CaAgGa4 [No. 12]
functional: DFT (PBEsol)
density of states within about 0.4 eV of the Fermi level: 0.371 states/eV per atom

Sc8As4S3 [C2/m], neutral As-on-S antisite (site 1 of 2), 30-atom cell, from the pure elements
functional: r2SCAN meta-GGA
formation energy: 1.13 eV

AuGa [No. 62]
functional: HSE03
density of states within about 0.4 eV of the Fermi level: 0.246 states/eV per atom

Co3PdNi2 [P4/mmm], (110) surface, 5.3 Å film
functional: r2SCAN meta-GGA
work function: 4.68 eV